crystal & space group & system & experiment & method & remark & ionization energy [eV] \\
\hline
MgLa2NbO6 & R-3, no. 148 & (11-20) surface, film 11.4 angstroms in thickness & - & HSE06 & - & 3.8 \\
Hg2Zn2STe3 & Cm & (010) surface, 6.5 Å film & - & r2SCAN+D4 & - & 5.6 \\
In8TeS2Se5 & Pm & sheet, 2 layers & - & HSE06+D3 & doubtful & 6.0 \\
GaS2 & P-1, no. 2 & 2D sheet, number of layers: 1 & - & rSCAN & - & 5.3 \\
CdZnSSe & Pmn2_1, no. 31 & (100) surface, film 8.1 angstroms in thickness & - & PBEsol+D3(BJ) & - & 6.0 \\
Cs3VO2S2 & Imm2, no. 44 & (100) surface, film 13.0 angstroms in thickness & - & HISS & - & 5.1 \\
RbSr2TaO5 & Immm, no. 71 & (100) surface, film 8.0 angstroms in thickness & - & HSE12s & - & 4.7 \\
Cu2GeS3 & Imm2, no. 44 & (010) surface, film 5.5 angstroms in thickness & - & SG4 & - & 4.8 \\
KCaBr3 & R-3, no. 148 & (0001) surface, film 14.3 angstroms in thickness & - & TM & - & 7.5 \\
CdZn4Se2Te3 & R3m, no. 160 & (11-20) surface, film 4.2 angstroms in thickness & - & HISS & - & 6.4 \\
scheelite-type CaWO4 & - & (101) surface, film 9.5 angstroms in thickness & - & PBEsol & - & 6.1 \\
CsKNa2Te2 & P-3m1, no. 164 & (10-10) surface, film 18.5 angstroms in thickness & - & HSE12 & - & 4.6 \\
IrSiTe & P21/c & (010) surface, 9.4 Å film & - & HSEsol & - & 5.2 \\
CsCl-type KF & - & (110) surface, film 13.5 angstroms in thickness & KF (Fm-3m): ionisation energy 10.44 eV (photoelectric threshold) & HLE17 & - & 7.1 \\
WMoSSe3 & Pmc2_1, no. 26 & 2D sheet, number of layers: 1 & - & TASK & doubtful & 5.6 \\
Cd2HgS3 & P3m1, no. 156 & (11-20) surface, film 8.3 angstroms in thickness & - & PBE0@PBE & - & 6.9 \\
Ga2AsBi & I-42d, no. 122 & (110) surface, film 19.1 angstroms in thickness & - & HSE06 & - & 4.7 \\
BiTaO4 & Cm, no. 8 & (010) surface, film 7.9 angstroms in thickness & - & PBEsol & - & 6.6 \\
CsO2Cl & Cmcm & (100) surface, 16.2 Å film & - & PBEsol & - & 4.7 \\
TeSe2 & - & 2D sheet & - & HSE06 & - & 6.0 \\
Mg2C3 & C2/m, no. 12 & (010) surface, film 9.3 angstroms in thickness & - & LDA & - & 4.5 \\
ScAlN2 & P4/nmm, no. 129 & (110) surface, film 10.8 angstroms in thickness & - & r2SCAN+rVV10 & - & 3.9 \\
stannite Ag2CdGeSe4 & I-42m & (100) surface, 8.8 Å film & - & HSE06 & - & 6.1 \\
MgTlO6I & P312, no. 149 & (11-20) surface, film 7.8 angstroms in thickness & - & optPBE-vdW & - & 7.5 \\
TlNiGaF6 & P312 & (11-20) surface, 7.8 Å film & - & HISS & - & 8.9 \\
In3GaSe3S & - & Zn-on-Ga substitution (Zn_Ga) in a sheet, 1/4 substitution & - & HISS & doubtful & 6.6 \\
In5N3P2 & R3m, no. 160 & (11-20) surface, film 3.7 angstroms in thickness & - & r2SCAN+D3(BJ)-ATM & - & 5.5 \\
MgF2 & - & (110) surface slab, thickness ≈ 10 Å & - & PBEsol & - & 8.8 \\
Ca4InSb & P4/mmm, no. 123 & (101) surface, film 8.6 angstroms in thickness & - & r2SCAN+SOC & - & 2.5 \\
CdZn3Se2Te2 & P3m1, no. 156 & (11-20) surface, film 4.2 angstroms in thickness & - & HSE06 & - & 6.4 \\
MgYAlGe2 & P3m1, no. 156 & (11-20) surface, film 4.2 angstroms in thickness & - & HISS & - & 4.5 \\
Tl2ZrF6 & P-3m1, no. 164 & (10-10) surface, film 5.3 angstroms in thickness & - & AM05 & - & 7.3 \\